Calculations on Ruddlesden-Popper Ba2ZrO4 [I4/mmm] (-1% uniaxial strain along [100]) with r²SCAN (remark: without LO-TO splitting) yield a highest phonon wavenumber at q = 0 (without LO–TO splitting) of 543 cm⁻¹.
With PET-OMAD-S (machine-learned potential), we obtain for tetragonal ordered Sr₀.₅Ca₀.₅O [P4/mmm, No. 123] (under 2 GPa pressure) (remark: without LO-TO splitting) a highest phonon wavenumber at q = 0 (without LO–TO splitting) of 375 cm⁻¹.
With HSE06, we obtain for HfRu2As2 [I4/mmm] (remark: without LO-TO splitting) a highest phonon wavenumber at q = 0 (without LO–TO splitting) of 357 cm⁻¹.
Calculations on BaCaSe2O6 [R-3] with r²SCAN (remark: without LO-TO splitting) yield a highest phonon wavenumber at q = 0 (without LO–TO splitting) of 797 cm⁻¹.
With MACE-MPA-0 (machine-learned potential), we obtain for monoclinic AgSb₃O₆ [P2/m, No. 10] (cell parameters taken from AgBi₃O₆) (remark: without LO-TO splitting) a highest phonon wavenumber at q = 0 (without LO–TO splitting) of 521 cm⁻¹.
Calculations on L12 Pt₃Ga [Pm3̄m, No. 221] with WC (remark: without LO-TO splitting) yield a highest phonon wavenumber at q = 0 (without LO–TO splitting) of 191 cm⁻¹.
With optPBE-vdW, we obtain for monoclinic SnSi₄Ge₂C [Cm, No. 8] (remark: without LO-TO splitting) a highest phonon wavenumber at q = 0 (without LO–TO splitting) of 678 cm⁻¹.
Calculations on tetragonal Sc₂ZrGaO [P4/mmm, No. 123] with PBEsol (remark: without LO-TO splitting) yield a highest phonon wavenumber at q = 0 (without LO–TO splitting) of 547 cm⁻¹.
With CHGNet 0.3.0 (machine-learned potential), we obtain for triclinic manganese orthovanadate [P1̄, No. 2] (remark: without LO-TO splitting) a highest phonon wavenumber at q = 0 (without LO–TO splitting) of 749 cm⁻¹.
Calculations on orthorhombic Ba₂WO₅ [Pnma, No. 62] (uniaxial strain ∥ [001]: +1%) with PBEsol (remark: without LO-TO splitting) yield a highest phonon wavenumber at q = 0 (without LO–TO splitting) of 828 cm⁻¹.
With PBEsol, we obtain for rhombohedral Pb₄SnSTe₄ [R3̄m, No. 166] (-1% biaxial strain parallel to (101̄0)) (remark: without LO-TO splitting) a highest phonon wavenumber at q = 0 (without LO–TO splitting) of 184 cm⁻¹.
With r2SCAN+D3(BJ), we obtain for monoclinic HgPSeS₂ [C2/m, No. 12] (cell parameters taken from ZnPSeS₂) (remark: without LO-TO splitting) a highest phonon wavenumber at q = 0 (without LO–TO splitting) of 593 cm⁻¹.
Calculations on orthorhombic YGa [Cmcm, No. 63] with MACE-MPA-0 (machine-learned potential) (remark: without LO-TO splitting) yield a highest phonon wavenumber at q = 0 (without LO–TO splitting) of 172 cm⁻¹.
With EAM (force field), we obtain for hexagonal Fe₃Pb [P6₃/mmc, No. 194] (remark: without LO-TO splitting) a highest phonon wavenumber at q = 0 (without LO–TO splitting) of 215 cm⁻¹.
Calculations on cubic diamond (carbon) (+3.38% shear, axes [001] and [110]) with PBEsol (remark: without LO-TO splitting) yield a highest phonon wavenumber at q = 0 (without LO–TO splitting) of 1350 cm⁻¹. As measured, unstrained C (diamond, Fd-3m) has a highest zone-centre phonon of 1332 cm⁻¹ (single crystal, T2g, Raman).
With PBEsol, we obtain for trigonal B₂NP [P3m1, No. 156] (under 8 GPa pressure) (remark: without LO-TO splitting) a highest phonon wavenumber at q = 0 (without LO–TO splitting) of 990 cm⁻¹.